| compound | space group | system | functional | remark | result |
|---|---|---|---|---|---|
| GaF₃(01-12) (5-fold-coordinated site) | - | reaction Ga* + 3 F* + 3 CH3SH(g) → Ga vacancy + Ga(SCH3)3(g) + 3 HF(g) at a top Ga atom (originally bonded to 5 F), surface unit cell of 2.01 nm² | r2SCAN+rVV10 | this method missed its lab check on which materials etch | overall reaction energy per removed atom 4.28 eV |
| clean Rh(111) | - | C atom (in C2H5N; bonded to 2 H and N, and to Rh of the surface) of the adsorbed product of the step NMe2* → MeN=CH2* + H* (earlier: NMe2 is adsorbed alone), surface coverage 1.01 nm⁻² | r2SCAN on r2SCAN+rVV10 geometries | the product may have lower forms | ground-state q_Bader(C) 0.26 e; q_Bader(C) with the core hole (hole charge included) -0.70 e; adsorbate's uptake of Bader electrons in response to core ionisation (overstates the charge transfer) 0.83 |
| decomposition HCOOH* → HCO* + OH* at 1.2 PhEt nm⁻² precoverage on Mo(321) | - | 1.67 nm² cell, PhEt: ethylbenzene | r2SCAN+rVV10//rev-vdW-DF2 | the same calculation in rev-vdW-DF2 missed its lab check on clean surfaces' barriers | energy barrier for the surface reaction from the adsorbed initial state 0.31 eV; transition-state energy relative to the separately adsorbed products 2.14 eV |
| GeS₂ in non-crystalline form | - | one NH3 molecule, at one cell's bottleneck, in a ring of 9 Ge and 9 S atoms, centred 2.21 Å from the nearest atom of the undisturbed glass, closest contact N to Ge 2.17 Å | rev-vdW-DF2 on r2SCAN+rVV10 geometries | not checked against measurements; a learned potential made the glass; a lower path may be missing; the top is approximate, as no saddle converged | energy barrier for permeation from the gas phase to the highest saddle point on the most favourable path through the glass -0.17 eV; migration energy Em (deepest site to the peak of the lowest-barrier path across the glass) 0.90 eV |
| amorphous InGaZnO_x (In/Ga/Zn molar ratio 1/1/4) | - | O atom (bonded to 1 Ga and 3 Zn; 3.37 Å from the defect) at an O vacancy (charge +2; the missing O was bonded to 1 Ga and 3 Zn; nearest metals Ga at 1.8 Å, Zn at 2.0 Å, Zn at 2.3 Å, Zn at 2.5 Å and Ga at 2.9 Å) | LAK on r2SCAN geometries | such values missed their lab check; a learned potential made the glass | ¹⁷O QCC (C_Q) -1.79 MHz |
| amorphous InGaZnO_x (In/Ga/Zn molar ratio 2/1/3) | - | O atom (bonded to 2 In and 2 Zn at 1.99 to 2.23 Å), undefected host, quenched structure no. 5 | HSE06 on r2SCAN geometries | such values missed their lab check; a learned potential made the glass | ¹⁷O QCC (C_Q) 2.62 MHz |
| polar o-Hf₀.₇₅Zr₀.₂₅O₂ with 12.5% of the cations replaced by Al and 3.12% of the O sites left vacant as compensation | - | fully relaxed, one Hf₂₁Zr₇Al₄O₆₂ SQS, uniform switching through the tetragonal P4_2/nmc structure | HSE06 on r2SCAN+rVV10 geometries | not checked against measurements; the tetragonal structure is distorted; the reversed state isn't stable | energy barrier to attain the tetragonal phase 13.1 meV per formula unit |
| zircon (ZrSiO₄) | - | migration of the As interstitial, path: the lowest for long-range travel along one line, charge +3 | PBEsol | not checked against measurements | diffusion energy barrier 1.03 eV |
| reaction Ru(C2H5)Cp(CO)2* → Ru(C2H5)Cp(CO)* + CO* on Ru(10-15) precovered with 8.9 NH per nm² | - | 1.69 nm² surface supercell | r2SCAN+rVV10//rev-vdW-DF2 | the same calculation in rev-vdW-DF2 missed its lab check on clean surfaces' barriers | energy barrier for the surface reaction from the adsorbed initial state 0.56 eV; transition-state level on the energy profile, with the gas-phase reactant as zero -1.49 eV |
| rearranged form of bare β-Si3N4(0001) | - | one impact of a neutral 25 eV Br atom, incident along the normal, aimed at a point 0.1 Å from the highest Si atom, on a line that passes 0.10 Å from Si 0.6 Å below the top and 1.66 Å from N at the top, slab at 0 K, depths below the host's highest atom, negative above it | r2SCAN molecular dynamics | one trajectory, not a mean | potential energy change ΔV at 68.2 fs along the trajectory 17.02 eV; potential energy change ΔV at 106.8 fs along the trajectory 15.60 eV; potential energy change ΔV at 136.5 fs along the trajectory 11.30 eV; potential energy change ΔV at 164.2 fs along the trajectory 7.93 eV; potential energy change ΔV at 228.3 fs along the trajectory 7.33 eV; potential energy change ΔV at 269.9 fs along the trajectory 6.23 eV |
| 4H-silicon carbide | P6₃mc | complex formed by As on the Si site and an interstitial H atom, Si k-site, spin moment 1 μB at q = +1, 0 μB at q = 0, not the ground-state structure at q = 0 but a metastable one | DD-r2SCAN + one-dimensional multiphonon theory with HSE06 coupling | one charge is never the lowest (negative U); other routes probably dominate; such values missed their lab check badly, and real capture can be far faster | direct multiphonon electron capture cross-section at room temperature, charge state +1 4.2e-20 cm² |
| amorphous InGaZnO_x (In/Ga/Zn molar ratio 2/3/1) | - | O atom (bonded to 1 In and 2 Ga; 2.62 Å from the defect) at interstitial H (charge -1; as a hydroxyl; nearest metals Ga at 2.3 Å, Zn at 2.5 Å, In at 2.6 Å, Ga at 3.1 Å and In at 3.1 Å) | LAK on r2SCAN geometries | such values missed their lab check; a learned potential made the glass; metals trap two of the electrons, and in HSE06 such forms are almost never as stable as charge +1; includes a lasting rearrangement of the glass | ¹⁷O QCC (C_Q) 5.51 MHz |
| H-covered Ge(001)-2×1 | - | reaction SnCl4(g) + H* → SnCl3* + HCl(g) (exchange with a surface group; the two bonds swap partners) at a surface Sn atom next to Ge, surface cell area 2.56 nm² | rev-vdW-DF2//r2SCAN+rVV10 | not checked against measurements | activation barrier from the adsorbed state 0.97 eV; apparent activation energy (TS relative to the separated reactants) 0.60 eV; activation energy of the reverse reaction starting from the adsorbed products 1.50 eV; overall energy barrier including desorption (largest rise from any state to a later one) 0.97 eV |
| Co(CH₂CHCH₂)(CO)₃* → Co(CO)₃* + CH₂CHCH₂* on Cl-precovered, Si-terminated CoSi₂(111) (8.1 Cl/nm²) | - | 1.49 nm² surface supercell | rev-vdW-DF2 | this method missed its lab check on clean surfaces' barriers; the surface itself rearranges; a lower path may have been missed | energy barrier for the surface reaction from the adsorbed initial state 2.28 eV; transition-state level on the energy profile, with the gas-phase reactant as zero 1.86 eV |
| m-hafnium oxide | - | complex formed by La on the Hf site and W on the Hf site, charge -2, spin 3/2, about C1 symmetry, nucleus: W with 6 O at 2.03 to 2.20 Å, part of the defect and with the most spin | PBEsol on HSE06 geometries | transition-metal guests' couplings missed their lab check; the orbital term is left out, and may be large; the isotropic part lacks core polarization | axial hyperfine parameter b for ¹⁸³W (with A∥ = a + 2b) 2.23 MHz |
| RuTi intermetallic | Pm-3m | Nb diffusion by exchange with a vacancy, substituting for Ti, as a complex with a vacant Ti site | r2SCAN | not checked against measurements; activation energies built on it missed their lab check | 3D migration barrier 3.08 eV; highest transition-state energy among the impurity hops, referenced to the ground-state impurity–vacancy complex 3.08 eV |